Within HSE06 on r2SCAN geometries, an O atom (bonded to 2 Ga and 1 Zn; 3.76 Å from the defect) at interstitial H (charge +1; as a hydroxyl; nearest metals Ga at 2.4 Å, Ga at 2.5 Å, Ga at 2.7 Å, Ga at 3.1 Å and Ga at 3.4 Å) in amorphous GaZnO_x (Ga/Zn = 5/1) (remark: such values missed their lab check; a learned potential made the glass; includes a lasting rearrangement of the glass) is found to have a quadrupole coupling C_Q of ¹⁷O of 5.62 MHz.
Within r2SCAN ΔSCF on r2SCAN+rVV10 geometries, a C atom (bonded to H and 2 C) of intact adsorbed Ir(acac)3 on pristine Ir(111) (coverage 0.63 per nm²) (remark: its lab check passed, but had no case like this; a charge-transfer final state, so the main line may lie higher) is found to have a core-level C 1s binding energy (from the Fermi level, calibrated to one measured line) of 284.34 eV.
The reaction SiCl3CH3(g) → SiCl2CH3* + Cl* (dissociative adsorption) at the two atoms of one dimer (bare Si and bare Si) on 3C-SiC(001)-2x1, H-covered except at the site (1.52 nm² cell) was studied in r2SCAN+rVV10, where its length of the new Si-Si bond in the product equals 2.42 Å and its length of the new Cl-Si bond in the product equals 2.06 Å.
The complex formed by a zirconium vacancy and a phosphorus dopant on a silicon site in zircon (ZrSiO₄) (charge 0, spin 1/2, about C1 symmetry, nucleus: Si with 4 O at 1.63 Å, 3.46 Å from the atom with the most spin) was studied in DFT-HSE06 (remark: this charge is never the stable one), where its net spin on the atom (in its Voronoi cell) equals 0.000 electrons.